DFT results

Task: estimate the r²SCAN result for ordered Sr2Mg0.5Zn0.5Sb2 in No. 8.
Answer: cell parameter a 17.73 Å, b 4.720 Å, c 7.980 Å, calculated density 4.611 g/cc, mean nearest-neighbor separation 3.022 Å and β (conventional cell) 91.05 °